Computed values

SnSi₅Ge₆ (space group C2, monoclinic) was studied in DFT-r2SCAN, where its computed band-gap energy equals 0.69 eV.
CdHgSTe (space group P3m1, trigonal) was studied in PBE0, where its computed band-gap energy equals 0.81 eV.
Within HSE03, a nanosheet of ordered W₀.₅Mo₀.₅Se₂ is found to have a computed band-gap energy of 1.92 eV.
ordered AlP₀.₂₅As₀.₇₅ (space group R3m, rhombohedral) was studied in AM05, where its computed band-gap energy equals 1.37 eV.